First-principles data

MoP in P-6m2, hexagonal, vacancy-mediated Pt diffusion, occupying the Mo lattice site, associated with a missing Mo atom / RPBE on r²SCAN geometries (remark: the same calculation in r2SCAN missed its lab check; a structure wasn't relaxed in its final electronic state; a saddle isn't fully relaxed; an upper bound) / extrinsic diffusion activation energy (fixed vacancy concentration): 3.35 eV
IrAl in Pm-3m, cubic, vacancy-mediated Nb diffusion, occupying the Al lattice site, associated with a missing Al atom / r²SCAN (remark: this method missed its lab check; the ideal crystal is unstable in this method; may not be converged with the cell's size) / extrinsic diffusion activation energy (fixed vacancy concentration): 3.25 eV
Pd$_2$Si in P-62m, hexagonal, vacancy-mediated Be diffusion, occupying the Pd lattice site, associated with a missing Pd atom / PBEsol on r²SCAN geometries (remark: the same calculation in r2SCAN missed its lab check; the whole cell distorts, so it may depend on the cell's size) / extrinsic diffusion activation energy (fixed vacancy concentration): 0.92 eV
HfB2 in P6/mmm, Re migration by the vacancy mechanism, on Hf's site, paired with a vacancy of Hf / RPBE on r²SCAN geometries (remark: the same calculation in r2SCAN missed its lab check; may not be converged with the cell's size) / extrinsic diffusion activation energy (fixed vacancy concentration): 5.01 eV